{"compound": "melt-quenched amorphous InGaZnO4 (quench rate 270 K/ps)", "system": "O atom (bonded to 1 In, 1 Ga and 2 Zn; to 2 In and 2 Zn without the defect; 3.49 Å from the defect) at an O vacancy (charge 0; the missing O was bonded to 1 In, 1 Ga and 2 Zn; nearest metals Ga at 1.5 Å, Zn at 1.8 Å, In at 2.3 Å, Zn at 2.6 Å and Ga at 3.4 Å)", "method": "r²SCAN", "remark": "not checked against measurements; a learned potential made the glass; the structure isn't a minimum in HSE06; includes a lasting rearrangement of the glass; with the core hole its sign may differ", "initial-state O 1s core-level binding energy shift relative to the O average in the defect-free film [eV]": 0.06, "O 1s binding energy shift in the initial-state approximation, relative to the same atom without the defect [eV]": 0.33}